DFT results

- vysotskite (PdS) in P42/m: r2SCAN+rVV10 wavenumber of the softest optical phonon 86 1/cm, highest phonon frequency at Γ with the non-analytical term correction 395 1/cm
- RbCuO in Cmcm: HSE06 calculated smallest direct gap 2.37 eV
- ScInOBr2 in Cmcm: HSE06 calculated smallest direct gap 2.96 eV
- SrInPbH in P63mc: r²SCAN formation energy from the elements -0.42 eV atom⁻¹
- BeCO3 in C2221: r²SCAN volumetric mass density 2.42 g/cm^3, cohesion energy 5.94 eV atom⁻¹
- LiYSe2 in R3m: r2SCAN+rVV10 calculated Kane parameter Ep for the transition across the lowest direct bandgap 0.00 eV
- CaPb4(PO4)3(OH) in P63: r²SCAN formation energy from the elements -2.19 eV atom⁻¹
- ordered Sn0.5Ge0.5I2 in P21: HSE06+D3 calculated VBM–CBM gap 1.59 eV
- Mo4Ni3Al5B4 in Pmmm: PBEsol volumetric mass density 6.73 g/cm^3, density of states at the Fermi energy 0.37 per eV per atom
- TeCl2 in Pnn2: HSE06 calculated smallest direct gap 1.41 eV
- YIn2 in Imma: r²SCAN mean linear thermal expansion coefficient at 300 K within the full quasi-harmonic approximation (r2SCAN) 16.7 ppm/°C, fraction of the positive contribution to thermal expansion canceled by modes with negative Grüneisen parameters at 300 K (r2SCAN) 0.0 %
- Na3GaAl2F12 in C2: r²SCAN static dielectric constant ε0 6.8